DD-RSH-CAM gives a C dopant on a Ge site (CGe) in cristobalite-like GeSe2 [I-42d] a distance from the C atom to its nearest neighbour, Se (charge 0) of 1.97 Å, a displacement of the C atom from the lattice site (charge 0) of 0.03 Å, a distance from the C atom to its nearest neighbour, Se (charge -2) of 1.97 Å and a displacement of the C atom from the lattice site (charge -2) of 0.03 Å.